DFT results

Formula; Symmetry; Case; Method; Remark; E_form [eV]
K₂Ga₃; I4/mmm, tetragonal; neutral V_K (16-fold site), 30-atom cell, K-rich growth conditions; DFT (r2SCAN); -; 0.7
TiS₃ (titanium trisulphide); P2₁/m, monoclinic; neutral V_Ti, 32-atom cell, Ti-rich growth conditions; r2SCAN+rVV10; doubtful: it includes the strain energy of another functional's geometry; 7.5